Simulation summary

## Tb3PSe2 (Immm)
r²SCAN results
spectral width of the transparent region above the lowest plasmon frequency: 0.30 eV
hyperbolic window width ΔE: 0.00 eV
chroma: 33
CIELAB L*: 46
a* value: 33
b* color value (+ yellow, − blue): -4

## Li5MgHf18N24 (P-3m1)
r²SCAN results
spectral width of the transparent region above the lowest plasmon frequency: 0.55 eV
hyperbolic window width ΔE: 0.00 eV
chroma: 35
CIELAB L*: 34
a* value: 28
b* color value (+ yellow, − blue): -22

## CaY3O2N2 (C2/m)
r²SCAN results
spectral width of the transparent region above the lowest plasmon frequency: 1.15 eV
hyperbolic window width ΔE: 0.00 eV
chroma: 54
CIELAB L*: 31
a* value: 54
b* color value (+ yellow, − blue): -3

## Ti5Ge2N8 (R-3m)
r²SCAN results
spectral width of the transparent region above the lowest plasmon frequency: 0.00 eV
hyperbolic window width ΔE: 0.32 eV
chroma: 20
CIELAB L*: 44
a* value: 17
b* color value (+ yellow, − blue): -9

## YSc2ON2 (P3m1)
r²SCAN results
spectral width of the transparent region above the lowest plasmon frequency: 1.16 eV
hyperbolic window width ΔE: 0.00 eV
chroma: 62
CIELAB L*: 53
a* value: 49
b* color value (+ yellow, − blue): 38

## Ti2O2N (C2/c)
r²SCAN results
spectral width of the transparent region above the lowest plasmon frequency: 0.00 eV
hyperbolic window width ΔE: 0.15 eV
chroma: 3
CIELAB L*: 54
a* value: -3
b* color value (+ yellow, − blue): 2

## AlTiN2 (P4/nmm)
r2SCAN+rVV10 results
spectral width of the transparent region above the lowest plasmon frequency: 0.00 eV
hyperbolic window width ΔE: 1.80 eV
chroma: 30
CIELAB L*: 64
a* value: 24
b* color value (+ yellow, − blue): 18

## LiTiO2 (Pmmn)
r²SCAN results
spectral width of the transparent region above the lowest plasmon frequency: 0.26 eV
chroma: 37
CIELAB L*: 71
a* value: 10
b* color value (+ yellow, − blue): 36
minimum principal-axis plasma energy ħω_p,min: 0.33 eV